We ran DFT (r2SCAN) on β-Ga2O3 (C2/m) with H on 1.67% of the O sites (9.5×10²⁰ cm⁻³) (periodic array of neutral dopants, site beside 3 Ga (1 of them tetrahedral), at the undoped r2SCAN lattice, a competing form, moved to the site beside 3 Ga (2 of them tetrahedral), site symmetry m) (remark: not checked against measurements) and found that its energy relative to the preferred form with site symmetry m is 0.19 eV, its mean NN distance d$_{NN}$ of H is 1.967 Å, its shortest distance from H to an atom in its first coordination shell is 1.724 Å, its max. H NN distance is 2.454 Å and its magnitude of the H off-centring from the lattice site is 0.30 Å.
When β-Ga$_{2}$O$_{3}$:H (C2/m) with [H] = 1.6×10²¹ cm⁻³ (2.78% of the O sites) (periodic array of neutral dopants, site beside 3 Ga (1 of them tetrahedral), at the undoped r2SCAN lattice, lowest competing form, moved to the site beside 3 Ga (2 of them tetrahedral), site symmetry m) is calculated with DFT (r2SCAN) (remark: not checked against measurements), the energy relative to the preferred form with site symmetry m is 0.16 eV, the mean NN distance d$_{NN}$ of H is 1.958 Å, the shortest distance from H to an atom in its first coordination shell is 1.721 Å, the max. H NN distance is 2.433 Å and the magnitude of the H off-centring from the lattice site is 0.29 Å.
When β-Ga$_{2}$O$_{3}$:Cl (C2/m) with [Cl] = 1.6×10²¹ cm⁻³ (2.78% of the O sites) (periodic array of neutral dopants, site beside 3 Ga (1 of them tetrahedral), at the undoped r2SCAN lattice, second-lowest competing form, moved to the site beside 3 Ga (2 of them tetrahedral), site symmetry m) is calculated with DFT (r2SCAN) (remark: not checked against measurements), the energy relative to the preferred form with site symmetry m is 0.82 eV, the mean NN distance d$_{NN}$ of Cl is 2.274 Å, the shortest distance from Cl to an atom in its first coordination shell is 2.251 Å, the max. Cl NN distance is 2.319 Å and the magnitude of the Cl off-centring from the lattice site is 0.14 Å.
We ran DFT (r2SCAN) on β-Ga2O3 (C2/m) with Sb on 4.17% of the Ga sites (1.6×10²¹ cm⁻³) (periodic array of neutral dopants, site beside 6 O, at the undoped r2SCAN lattice, lowest competing form, moved to the site beside 4 O, site symmetry 1) (remark: not checked against measurements) and found that its energy relative to the preferred form with site symmetry m is 0.28 eV, its mean NN distance d$_{NN}$ of Sb is 2.037 Å, its shortest distance from Sb to an atom in its first coordination shell is 1.988 Å, its max. Sb NN distance is 2.094 Å and its magnitude of the Sb off-centring from the lattice site is 0.39 Å.